Computed values

Formula; Case; Functional; Remark; Result
isolated neutral Li–V diatomic system; lowest-lying state found, measured from the free-atom dissociation limit; scalar-relativistic CCSD(T); not checked against measurements; "interaction energy at a separation of 0.07 Å 8782.5 eV; interaction energy at a separation of 0.1 Å 5199.1 eV; interaction energy at a separation of 0.125 Å 3667.2 eV; interaction energy at a separation of 0.15 Å 2722.6 eV; interaction energy at a separation of 0.2 Å 1639.6 eV; interaction energy at a separation of 0.25 Å 1048.0 eV"
isolated neutral Cd–Re diatomic system; lowest-lying state found, measured from the free-atom dissociation limit; scalar-relativistic CCSD(T); "not checked against measurements; lacks spin-orbit coupling, which matters here; less sure, as one determinant describes the pair poorly"; interaction energy at a separation of 2.4 Å 1.155 eV